First-principles data

β-Si3N4 in P63/m, C on Si's site next to a vacancy of Si, charge 0, spin 1, about C1 symmetry, nucleus: N with 2 Si at 1.70 to 1.72 Å, with the most spin
functional: r2SCAN on HSE06 geometries
remark: the ground state is unsure
quadrupole coupling eQVzz/h of ¹⁴N: 3.75 MHz
net spin on the atom (in its Voronoi cell): 0.698 electrons